Relaxed structures from a DFT study of these cases:
- tetrakis(dimethylamido)hafnium adsorbed on a full inhibitor layer of pentanenitrile (bound by BuCN → C5H8N* + ½ H2; 2.5 per nm²) on bare Ru(0001)
- the reaction Hf(NMe2)4 → C8H23HfN4* + H* (by C-H scission; Hf(NMe2)4 = tetrakis(dimethylamido)hafnium) at a full inhibitor layer of pentanenitrile (bound by BuCN → C5H8N* + ½ H2; 2.5 per nm²) on bare Ru(0001)
- the reaction Hf(NMe2)4 → Hf(NMe2)3* + NMe2* (Hf(NMe2)4 = tetrakis(dimethylamido)hafnium) at a full inhibitor layer of pentanenitrile (bound by BuCN → C5H8N* + ½ H2; 2.5 per nm²) on bare Ru(0001)
- the reaction [C5H8N]* + Hf(NMe2)4 → NMe2* + [C5H8N]Hf(NMe2)3* (Hf(NMe2)4 = tetrakis(dimethylamido)hafnium) at a full inhibitor layer of pentanenitrile (bound by BuCN → C5H8N* + ½ H2; 2.5 per nm²) on bare Ru(0001)
- tetrakis(dimethylamido)hafnium adsorbed on a full inhibitor layer of pentanenitrile (bound by BuCN → C5H8N* + ½ H2; 2.5 per nm²), less one molecule per cell, on bare Ru(0001)
- the reaction Hf(NMe2)4 → C8H23HfN4* + H* (by C-H scission; Hf(NMe2)4 = tetrakis(dimethylamido)hafnium) at a full inhibitor layer of pentanenitrile (bound by BuCN → C5H8N* + ½ H2; 2.5 per nm²), less one molecule per cell, on bare Ru(0001)

They can include metastable forms and reference structures, such as a clean host or a free molecule. Learned potentials proposed many of the starting structures, and made any amorphous part.

A slab (C28H56HfN8Ru100), relaxed in r2SCAN+rVV10 with the first 50 atoms held:
193
Lattice="13.485 0 0 -6.7425 11.6784 0 0 0 30" pbc="T T F"
Ru 0 1.557 6
Ru 2.697 1.557 6
Ru 5.394 1.557 6
Ru 8.091 1.557 6
Ru 10.788 1.557 6
Ru -1.349 3.893 6
Ru 1.348 3.893 6
Ru 4.045 3.893 6
Ru 6.742 3.893 6
Ru 9.439 3.893 6
Ru -2.697 6.229 6
Ru 0 6.229 6
Ru 2.697 6.229 6
Ru 5.394 6.229 6
Ru 8.091 6.229 6
Ru -4.046 8.564 6
Ru -1.349 8.564 6
Ru 1.348 8.564 6
Ru 4.045 8.564 6
Ru 6.742 8.564 6
Ru -5.394 10.9 6
Ru -2.697 10.9 6
Ru 0 10.9 6
Ru 2.697 10.9 6
Ru 5.394 10.9 6
Ru 1.348 0.779 8.126
Ru 4.045 0.779 8.126
Ru 6.742 0.779 8.126
Ru 9.439 0.779 8.126
Ru 12.136 0.779 8.126
Ru 0 3.114 8.126
Ru 2.697 3.114 8.126
Ru 5.394 3.114 8.126
Ru 8.091 3.114 8.126
Ru 10.788 3.114 8.126
Ru -1.349 5.45 8.126
Ru 1.348 5.45 8.126
Ru 4.045 5.45 8.126
Ru 6.742 5.45 8.126
Ru 9.439 5.45 8.126
Ru -2.697 7.786 8.126
Ru 0 7.786 8.126
Ru 2.697 7.786 8.126
Ru 5.394 7.786 8.126
Ru 8.091 7.786 8.126
Ru -4.046 10.121 8.126
Ru -1.349 10.121 8.126
Ru 1.348 10.121 8.126
Ru 4.045 10.121 8.126
Ru 6.742 10.121 8.126
Ru -0.004 1.561 10.241
Ru 5.377 1.565 10.24
Ru 8.089 1.559 10.211
Ru 10.797 1.557 10.242
Ru 1.371 3.893 10.235
Ru 4.043 3.89 10.22
Ru 9.431 3.87 10.236
Ru -2.695 6.225 10.23
Ru -0.015 6.242 10.23
Ru 2.719 6.227 10.21
Ru 5.407 6.209 10.236
Ru 1.339 8.567 10.244
Ru 4.05 8.569 10.241
Ru 6.748 8.578 10.23
Ru 5.411 10.9 10.244
Ru 2.688 1.582 10.258
Ru -1.337 3.923 10.286
Ru 6.758 3.897 10.256
Ru 8.079 6.226 10.25
Ru -4.048 8.573 10.262
Ru -1.327 8.566 10.27
Ru -5.403 10.9 10.259
Ru -2.689 10.897 10.256
Ru -0.014 10.901 10.25
Ru 2.701 10.901 10.275
Ru 1.33 0.795 12.28
Ru 4.04 0.778 12.288
Ru 6.698 0.764 12.312
Ru 12.114 0.802 12.279
Ru 5.365 3.147 12.288
Ru 8.11 3.114 12.344
Ru 10.83 3.079 12.3
Ru -0.015 3.156 12.33
Ru 1.37 5.433 12.29
Ru 4.003 5.442 12.305
Ru 9.386 5.391 12.305
Ru 5.42 7.784 12.317
Ru -2.713 7.9 12.349
Ru -4.05 10.126 12.296
Ru 4.08 10.141 12.312
Ru 1.33 10.152 12.331
Ru 9.528 0.727 12.366
Ru 2.701 3.076 12.359
Ru 6.766 5.394 12.382
Ru 0.059 7.812 12.351
Ru 8.124 7.764 12.361
Ru 2.738 7.85 12.367
Ru -1.348 10.101 12.413
Ru 6.727 10.121 12.399
Ru -1.404 5.406 12.486
N 8.123 1.479 13.657
N 0.057 6.193 13.708
N -2.965 6.416 13.684
N 3.99 6.845 13.785
C 7.986 0.164 13.908
C 9.277 6.873 13.909
C 0.262 4.896 13.966
C 4.133 8.13 13.972
H 4.993 3.877 14.323
H 3.526 0.722 14.418
H 1.386 2 14.43
C 2.338 2.567 14.433
C 6.663 5.273 14.551
C 6.476 10.105 14.58
C -1.274 10.293 14.596
H 4.417 10.863 14.576
H -1.48 11.361 14.734
H 6.032 6.142 14.77
H 6.907 9.132 14.843
H 0.619 9.189 14.771
H -5.164 11.253 14.82
H 10.254 2.907 14.918
H 6.53 3.124 14.875
C 5.907 4.02 14.947
H -3.366 9.72 14.888
C 3.38 1.635 15.036
H 0.094 0.497 15.114
H 2.784 4.603 15.101
H 4.353 2.101 15.179
H 8.648 4.609 15.158
H -2.207 8.434 15.216
C 0.09 10.029 15.247
C 5.054 10.162 15.153
C -6.174 11.194 15.234
C 2.09 3.788 15.331
C 0.654 4.323 15.303
C 8.629 6.76 15.264
C 4.342 8.824 15.28
C -2.37 9.51 15.299
C 0.988 11.267 15.271
C 7.929 5.405 15.388
H 7.896 7.56 15.402
H -0.024 3.505 15.565
H 10.442 1.323 15.68
H 1.952 11.032 15.74
C 10.672 2.393 15.809
H 11.76 2.497 15.755
H 3.361 8.958 15.752
H 7.259 0.369 15.879
H 4.922 8.149 15.923
H 3.052 1.241 16.012
H 5.512 4.067 15.976
H 9.394 6.868 16.037
H 0.532 5.098 16.063
H -1.996 6.075 16.121
H 5.093 10.608 16.159
H -0.066 9.721 16.292
H -6.071 11.016 16.317
H 8.14 2.767 16.42
H 2.289 3.492 16.372
H 7.659 5.27 16.449
H -2.4 9.761 16.372
H -0.525 6.912 16.62
C -1.478 6.498 16.985
N 10.153 2.919 17.052
C 8.779 2.523 17.278
H 8.697 1.436 17.438
H -2.066 7.35 17.361
H 1.402 1.835 17.939
H 13.023 0.248 17.98
N -1.282 5.499 18.006
H 8.376 3.026 18.16
Hf -2.021 3.658 18.429
H 11.451 0.77 18.592
N -0.547 2.26 18.632
H 1.174 3.455 18.616
C 12.532 0.873 18.741
C 0.885 2.407 18.726
H 0.562 6.23 18.767
C -0.459 5.985 19.098
H -0.883 6.887 19.566
H 12.777 0.444 19.726
H 1.275 2.048 19.692
H -0.369 5.227 19.891
H 10.017 5.857 19.932
N 10.393 3.802 20.152
C 9.816 5.041 20.631
H 10.603 1.785 20.702
H 8.724 4.96 20.745
C 10.144 2.708 21.064
H 9.067 2.52 21.186
H 10.222 5.329 21.613
H 10.554 2.91 22.066

A slab (C28H56HfN8Ru100), relaxed in r2SCAN+rVV10 with the first 50 atoms held:
193
Lattice="13.485 0 0 -6.7425 11.6784 0 0 0 30" pbc="T T F"
Ru 0 1.557 6
Ru 2.697 1.557 6
Ru 5.394 1.557 6
Ru 8.091 1.557 6
Ru 10.788 1.557 6
Ru -1.349 3.893 6
Ru 1.348 3.893 6
Ru 4.045 3.893 6
Ru 6.742 3.893 6
Ru 9.439 3.893 6
Ru -2.697 6.229 6
Ru 0 6.229 6
Ru 2.697 6.229 6
Ru 5.394 6.229 6
Ru 8.091 6.229 6
Ru -4.046 8.564 6
Ru -1.349 8.564 6
Ru 1.348 8.564 6
Ru 4.045 8.564 6
Ru 6.742 8.564 6
Ru -5.394 10.9 6
Ru -2.697 10.9 6
Ru 0 10.9 6
Ru 2.697 10.9 6
Ru 5.394 10.9 6
Ru 1.348 0.779 8.126
Ru 4.045 0.779 8.126
Ru 6.742 0.779 8.126
Ru 9.439 0.779 8.126
Ru 12.136 0.779 8.126
Ru 0 3.114 8.126
Ru 2.697 3.114 8.126
Ru 5.394 3.114 8.126
Ru 8.091 3.114 8.126
Ru 10.788 3.114 8.126
Ru -1.349 5.45 8.126
Ru 1.348 5.45 8.126
Ru 4.045 5.45 8.126
Ru 6.742 5.45 8.126
Ru 9.439 5.45 8.126
Ru -2.697 7.786 8.126
Ru 0 7.786 8.126
Ru 2.697 7.786 8.126
Ru 5.394 7.786 8.126
Ru 8.091 7.786 8.126
Ru -4.046 10.121 8.126
Ru -1.349 10.121 8.126
Ru 1.348 10.121 8.126
Ru 4.045 10.121 8.126
Ru 6.742 10.121 8.126
Ru -0.004 1.556 10.238
Ru 5.381 1.562 10.242
Ru 8.087 1.558 10.215
Ru 10.798 1.554 10.235
Ru 1.372 3.892 10.231
Ru 4.043 3.891 10.217
Ru 9.433 3.868 10.232
Ru -2.696 6.226 10.221
Ru -0.012 6.238 10.234
Ru 2.718 6.223 10.21
Ru 5.406 6.208 10.236
Ru 1.338 8.568 10.248
Ru 4.049 8.57 10.239
Ru 6.749 8.58 10.233
Ru 5.409 10.9 10.244
Ru 2.69 1.581 10.255
Ru -1.341 3.924 10.277
Ru 6.757 3.897 10.254
Ru 8.08 6.226 10.25
Ru -4.048 8.576 10.267
Ru -1.325 8.569 10.279
Ru -5.404 10.904 10.263
Ru -2.688 10.894 10.257
Ru -0.015 10.906 10.256
Ru 2.704 10.903 10.278
Ru 1.333 0.808 12.291
Ru 4.05 0.77 12.29
Ru 6.705 0.764 12.332
Ru 12.114 0.794 12.283
Ru 5.364 3.144 12.286
Ru 8.109 3.128 12.344
Ru 10.833 3.069 12.292
Ru -0.026 3.151 12.309
Ru 1.373 5.431 12.302
Ru 3.997 5.436 12.306
Ru 9.385 5.387 12.297
Ru 0.061 7.79 12.345
Ru 5.41 7.786 12.309
Ru -4.048 10.127 12.3
Ru 1.338 10.139 12.321
Ru 4.082 10.133 12.315
Ru 9.525 0.73 12.382
Ru 2.703 3.06 12.358
Ru 6.759 5.396 12.379
Ru 2.735 7.844 12.362
Ru 8.13 7.758 12.368
Ru -2.713 7.906 12.351
Ru -1.325 10.087 12.435
Ru 6.742 10.101 12.401
Ru -1.399 5.409 12.482
N 8.134 1.556 13.669
N 0.073 6.144 13.745
N -2.952 6.405 13.654
N 3.986 6.852 13.78
C 8.015 0.249 13.924
C 0.206 4.825 13.925
C 9.285 6.841 13.913
C 4.117 8.138 13.973
H 1.365 1.768 14.336
H 4.964 3.868 14.308
H 3.616 0.648 14.38
C 2.286 2.409 14.377
C 6.625 5.294 14.547
C 6.586 9.868 14.575
C -1.13 10.148 14.633
H 6.849 8.815 14.73
H 0.878 9.253 14.685
H 4.624 10.86 14.652
H 6.018 6.176 14.78
H -1.46 11.175 14.83
H 6.494 3.16 14.939
H -4.859 10.579 14.908
C 3.369 1.538 15.003
C 5.857 4.049 14.955
H -3.108 9.292 15.001
H 11.022 3.466 15.053
H 8.57 4.545 15.059
H 0.635 0.103 15.236
H 4.293 2.079 15.201
C 0.491 4.102 15.21
H 2.63 4.407 15.174
H -1.779 8.154 15.206
C 0.282 10.013 15.222
C 5.193 10.078 15.188
H -0.198 3.257 15.306
C 1.927 3.578 15.312
C 8.681 6.681 15.283
C 4.345 8.816 15.288
C -2.077 9.196 15.349
C -5.869 10.716 15.307
C 1.064 11.323 15.278
C 7.908 5.361 15.36
H 8.011 7.514 15.51
H 12.107 1.333 15.613
H 3.368 9.048 15.728
H 2.046 11.161 15.74
H 7.272 0.376 15.899
H 4.834 8.088 15.948
H 3.027 1.094 15.951
H 9.609 2.939 15.979
H 5.426 4.131 15.966
H 0.277 4.77 16.049
H 9.487 6.694 16.025
C 10.586 3.438 16.074
H 5.306 10.464 16.21
H 0.202 9.631 16.251
H 2.061 3.234 16.35
H 10.406 4.476 16.374
H 7.663 5.182 16.421
H -2.073 9.394 16.433
H -5.84 10.461 16.379
H 10.708 0.831 16.559
C 11.654 1.393 16.62
H -0.481 6.778 16.57
N 11.434 2.758 17.022
H 12.311 0.873 17.322
H -2.002 6.411 17.399
H 1.64 5.9 17.539
C -0.933 6.589 17.558
H 0.822 2.398 17.992
H -0.844 7.521 18.138
N -0.314 5.472 18.242
C 1.09 5.723 18.48
H 9.05 3.145 18.66
Hf -1.393 3.778 18.664
H 0.83 0.92 18.957
C 0.849 2.018 19.025
H 8.421 4.762 19.027
H 1.558 4.876 18.987
H 1.242 6.615 19.108
H 1.822 2.311 19.448
C 9.064 3.949 19.399
N 10.418 4.407 19.629
N -0.266 2.538 19.792
H -3.635 6.358 20.23
H 8.602 3.569 20.322
C -3.027 5.507 20.574
H -2.002 5.865 20.706
C -0.295 2.045 21.147
H -0.38 0.949 21.177
H 10.075 5.209 21.561
H 0.618 2.315 21.696
H -1.149 2.464 21.682

A slab (C28H56HfN8Ru100), relaxed in r2SCAN+rVV10 with the first 50 atoms held:
193
Lattice="13.485 0 0 -6.7425 11.6784 0 0 0 30" pbc="T T F"
Ru 0 1.557 6
Ru 2.697 1.557 6
Ru 5.394 1.557 6
Ru 8.091 1.557 6
Ru 10.788 1.557 6
Ru -1.349 3.893 6
Ru 1.348 3.893 6
Ru 4.045 3.893 6
Ru 6.742 3.893 6
Ru 9.439 3.893 6
Ru -2.697 6.229 6
Ru 0 6.229 6
Ru 2.697 6.229 6
Ru 5.394 6.229 6
Ru 8.091 6.229 6
Ru -4.046 8.564 6
Ru -1.349 8.564 6
Ru 1.348 8.564 6
Ru 4.045 8.564 6
Ru 6.742 8.564 6
Ru -5.394 10.9 6
Ru -2.697 10.9 6
Ru 0 10.9 6
Ru 2.697 10.9 6
Ru 5.394 10.9 6
Ru 1.348 0.779 8.126
Ru 4.045 0.779 8.126
Ru 6.742 0.779 8.126
Ru 9.439 0.779 8.126
Ru 12.136 0.779 8.126
Ru 0 3.114 8.126
Ru 2.697 3.114 8.126
Ru 5.394 3.114 8.126
Ru 8.091 3.114 8.126
Ru 10.788 3.114 8.126
Ru -1.349 5.45 8.126
Ru 1.348 5.45 8.126
Ru 4.045 5.45 8.126
Ru 6.742 5.45 8.126
Ru 9.439 5.45 8.126
Ru -2.697 7.786 8.126
Ru 0 7.786 8.126
Ru 2.697 7.786 8.126
Ru 5.394 7.786 8.126
Ru 8.091 7.786 8.126
Ru -4.046 10.121 8.126
Ru -1.349 10.121 8.126
Ru 1.348 10.121 8.126
Ru 4.045 10.121 8.126
Ru 6.742 10.121 8.126
Ru -0.003 1.555 10.232
Ru 5.378 1.563 10.244
Ru 8.086 1.552 10.211
Ru 10.796 1.564 10.243
Ru 1.375 3.883 10.246
Ru 4.035 3.88 10.214
Ru 9.435 3.866 10.243
Ru -2.707 6.237 10.232
Ru -0.008 6.24 10.231
Ru 2.731 6.232 10.213
Ru 5.41 6.222 10.241
Ru 8.073 6.233 10.248
Ru 1.333 8.563 10.249
Ru 4.053 8.573 10.241
Ru 6.75 8.588 10.194
Ru -5.401 10.902 10.244
Ru 5.417 10.898 10.246
Ru 2.687 1.573 10.256
Ru -1.351 3.899 10.262
Ru 6.753 3.899 10.259
Ru -4.049 8.575 10.252
Ru -1.325 8.563 10.272
Ru -2.684 10.891 10.255
Ru -0.015 10.894 10.253
Ru 2.694 10.893 10.277
Ru 9.501 0.731 12.342
Ru 1.349 0.769 12.297
Ru 4.039 0.764 12.289
Ru 6.684 0.754 12.314
Ru 12.101 0.782 12.319
Ru 8.096 3.112 12.32
Ru 5.363 3.155 12.292
Ru 1.411 5.433 12.268
Ru 9.379 5.412 12.294
Ru 4.032 5.486 12.309
Ru 0.044 7.77 12.348
Ru 5.4 7.773 12.302
Ru -2.725 7.9 12.349
Ru -4.064 10.128 12.285
Ru 1.345 10.142 12.341
Ru 4.079 10.157 12.297
Ru 2.706 3.024 12.385
Ru 10.818 3.126 12.366
Ru 0.015 3.242 12.39
Ru -1.443 5.419 12.372
Ru 6.729 5.398 12.385
Ru 2.744 7.828 12.361
Ru 8.113 7.773 12.363
Ru -1.341 10.077 12.419
Ru 6.729 10.083 12.393
H -0.078 1.656 13.266
N 8.094 1.418 13.66
N -0.001 5.974 13.674
N -3.03 6.463 13.724
C 7.993 0.095 13.898
N 3.432 6.551 13.938
C 9.189 6.854 13.931
C 0.409 4.716 13.962
C 4.205 7.617 13.985
H 5.017 3.682 14.25
H 3.564 0.548 14.393
H 11.873 0.84 14.449
H 4.288 10.382 14.402
H 1.524 1.91 14.537
C 2.483 2.447 14.475
C 6.575 5.211 14.55
C 6.44 9.794 14.544
H 9.56 2.968 14.632
C 10.604 3.305 14.58
C -1.221 10.203 14.604
H 6.82 8.782 14.703
H 10.666 4.382 14.77
H 5.893 6.031 14.782
H 0.68 9.107 14.751
H -1.431 11.267 14.756
H 6.596 3.059 14.886
C 5.902 3.903 14.908
H -3.296 9.589 14.897
C 3.518 1.473 15.014
C 4.991 9.787 15.044
H 4.525 1.875 15.104
H 3.052 4.471 15.08
H -5.098 10.583 15.097
H 0.37 0.11 15.174
H 8.516 4.551 15.238
H -2.115 8.328 15.218
C 4.382 8.413 15.247
C 0.148 9.939 15.24
H 10.34 0.798 15.308
C 2.327 3.697 15.339
C 0.927 4.315 15.32
C 8.559 6.702 15.296
C -2.299 9.4 15.307
C -6.15 10.733 15.347
C 1.038 11.182 15.265
C 11.363 1.193 15.396
C 7.817 5.371 15.417
N 11.418 2.604 15.498
H 7.866 7.524 15.489
H 0.222 3.571 15.715
H 3.4 8.489 15.73
H 2.015 10.936 15.7
H 7.323 0.273 15.901
H 5.433 3.924 15.905
H -1.713 6.202 15.926
H 5.021 7.828 15.925
H 3.224 1.089 16.005
H 0.905 5.191 15.973
H 4.934 10.317 16.004
H 9.352 6.755 16.051
H 11.881 0.715 16.229
H 0.003 9.619 16.283
H 2.532 3.418 16.387
H -2.331 9.646 16.381
H 7.221 10.546 16.428
H 7.508 5.27 16.472
H -0.329 6.911 16.759
H 9.136 1.693 16.882
C -1.324 6.462 16.916
H 7.79 2.779 17.235
H -1.968 7.249 17.336
Hf -1.95 3.431 17.405
C 8.696 2.32 17.661
N -1.273 5.307 17.781
H 1.103 1.422 18.063
H 0.892 3.18 18.12
N 9.637 3.324 18.113
H 8.374 1.661 18.482
N -0.87 2.086 18.473
C 0.568 2.238 18.574
H 8.164 4.715 18.725
H 5.861 11.659 18.66
H 11.062 0.787 19.009
H 0.321 5.996 18.994
C 12.146 0.877 19.109
C 9.051 4.191 19.113
C -0.713 5.627 19.079
H 9.769 4.948 19.437
H 0.904 2.246 19.623
H -1.296 6.407 19.591
H -0.698 4.744 19.726
H 8.73 3.624 20
H 12.387 0.859 20.182

A slab (C28H56HfN8Ru100), relaxed in r2SCAN+rVV10 with the first 50 atoms held:
193
Lattice="13.485 0 0 -6.7425 11.6784 0 0 0 30" pbc="T T F"
Ru 0 1.557 6
Ru 2.697 1.557 6
Ru 5.394 1.557 6
Ru 8.091 1.557 6
Ru 10.788 1.557 6
Ru -1.349 3.893 6
Ru 1.348 3.893 6
Ru 4.045 3.893 6
Ru 6.742 3.893 6
Ru 9.439 3.893 6
Ru -2.697 6.229 6
Ru 0 6.229 6
Ru 2.697 6.229 6
Ru 5.394 6.229 6
Ru 8.091 6.229 6
Ru -4.046 8.564 6
Ru -1.349 8.564 6
Ru 1.348 8.564 6
Ru 4.045 8.564 6
Ru 6.742 8.564 6
Ru -5.394 10.9 6
Ru -2.697 10.9 6
Ru 0 10.9 6
Ru 2.697 10.9 6
Ru 5.394 10.9 6
Ru 1.348 0.779 8.126
Ru 4.045 0.779 8.126
Ru 6.742 0.779 8.126
Ru 9.439 0.779 8.126
Ru 12.136 0.779 8.126
Ru 0 3.114 8.126
Ru 2.697 3.114 8.126
Ru 5.394 3.114 8.126
Ru 8.091 3.114 8.126
Ru 10.788 3.114 8.126
Ru -1.349 5.45 8.126
Ru 1.348 5.45 8.126
Ru 4.045 5.45 8.126
Ru 6.742 5.45 8.126
Ru 9.439 5.45 8.126
Ru -2.697 7.786 8.126
Ru 0 7.786 8.126
Ru 2.697 7.786 8.126
Ru 5.394 7.786 8.126
Ru 8.091 7.786 8.126
Ru -4.046 10.121 8.126
Ru -1.349 10.121 8.126
Ru 1.348 10.121 8.126
Ru 4.045 10.121 8.126
Ru 6.742 10.121 8.126
Ru -0.004 1.557 10.225
Ru 5.381 1.563 10.237
Ru 8.088 1.559 10.21
Ru 10.8 1.561 10.242
Ru 1.375 3.891 10.234
Ru 4.042 3.889 10.22
Ru 9.431 3.875 10.25
Ru -2.703 6.235 10.236
Ru -0.011 6.244 10.221
Ru 2.721 6.228 10.209
Ru 5.406 6.21 10.238
Ru 1.335 8.566 10.245
Ru 4.049 8.572 10.239
Ru 6.745 8.58 10.226
Ru 5.409 10.893 10.239
Ru 2.689 1.58 10.255
Ru -1.342 3.91 10.284
Ru 6.759 3.9 10.256
Ru 8.076 6.23 10.251
Ru -4.05 8.578 10.257
Ru -1.326 8.566 10.276
Ru -5.403 10.899 10.255
Ru -2.687 10.893 10.255
Ru -0.016 10.9 10.254
Ru 2.7 10.899 10.271
Ru 1.34 0.799 12.277
Ru 4.045 0.769 12.282
Ru 6.706 0.769 12.324
Ru 12.119 0.773 12.294
Ru 5.371 3.141 12.283
Ru 8.1 3.12 12.335
Ru 10.822 3.108 12.339
Ru 1.388 5.436 12.276
Ru 4.002 5.446 12.301
Ru 9.395 5.422 12.314
Ru 0.058 7.783 12.347
Ru 5.416 7.788 12.316
Ru -4.053 10.128 12.295
Ru 1.333 10.146 12.327
Ru 4.076 10.149 12.308
Ru 9.506 0.731 12.367
Ru 2.722 3.05 12.366
Ru 0.017 3.198 12.384
Ru -1.441 5.43 12.395
Ru 6.749 5.394 12.39
Ru 8.114 7.772 12.36
Ru -2.725 7.891 12.353
Ru 2.731 7.856 12.368
Ru -1.347 10.092 12.42
Ru 6.732 10.121 12.408
H -1.267 2.29 13.381
N 8.128 1.49 13.684
N -0.005 6.04 13.684
N -3.05 6.494 13.784
N 3.96 6.844 13.777
C 7.992 0.168 13.91
C 0.341 4.751 13.924
C 9.165 6.894 13.942
C 4.131 8.13 13.961
H 4.967 3.769 14.291
H 3.568 0.616 14.408
H 1.461 1.915 14.432
C 2.416 2.477 14.435
H 9.83 3.048 14.554
C 6.548 5.271 14.554
C 6.495 10.062 14.597
C -1.234 10.266 14.61
H 4.445 10.839 14.62
H -1.44 11.333 14.749
H 5.878 6.113 14.754
H 6.906 9.077 14.837
H 0.668 9.176 14.774
H 6.521 3.13 14.936
C 5.843 3.989 14.949
H -3.321 9.696 14.924
H -5.089 11.08 14.931
C 3.449 1.53 15.028
H 10.628 4.675 15.05
H 0.239 0.442 15.078
H 2.887 4.497 15.121
H 4.433 1.976 15.164
C 10.536 3.599 15.18
H -2.17 8.407 15.231
C 5.078 10.124 15.181
C 2.178 3.691 15.337
C 0.758 4.254 15.281
H 8.465 4.611 15.282
C 8.504 6.773 15.295
C 4.35 8.794 15.282
C -2.323 9.484 15.325
C 0.135 10.011 15.255
C -6.124 11.112 15.276
C 1.032 11.252 15.274
H 10.477 1.173 15.398
C 7.77 5.442 15.44
H 7.789 7.587 15.44
H 0.057 3.463 15.581
H 2.008 11.003 15.709
H 3.372 8.93 15.76
H 7.32 0.347 15.909
H 4.925 8.098 15.908
H 3.122 1.14 16.006
H 5.39 4.044 15.954
H 0.662 5.074 15.996
H 9.272 6.873 16.071
N 11.132 3.015 16.187
H -0.478 6.924 16.211
H 5.13 10.533 16.203
H 12.017 1.122 16.272
C 11.018 1.56 16.264
H -0.012 9.703 16.304
H 2.363 3.391 16.384
H -2.342 9.731 16.401
H -6.115 10.972 16.373
H 7.444 5.361 16.493
H -2.112 6.408 16.59
C -1.161 6.725 17.049
H 10.509 1.25 17.182
H -1.358 7.673 17.566
H 1.386 6.224 17.747
H 0.5 2.811 17.814
Hf -1.855 4.11 18.009
N -0.651 5.708 17.954
H 8.003 3.84 18.182
H 0.187 1.185 18.425
C 0.627 6.059 18.526
H 8.477 6.282 18.492
H 9.284 2.682 18.553
C 0.203 2.246 18.71
N 9.858 4.705 18.737
C 8.861 3.654 18.841
H -3.379 6.767 18.998
C 9.339 6.001 19.114
H 0.56 6.985 19.114
N -1.089 2.698 19.203
H 0.981 5.264 19.185
H 0.999 2.389 19.453
H 8.488 3.551 19.869
H 11.847 0.901 20.164
H 9.005 6.009 20.161
C 11.95 1.976 20.37
H 10.983 2.356 20.702
H -0.825 2.082 21.202
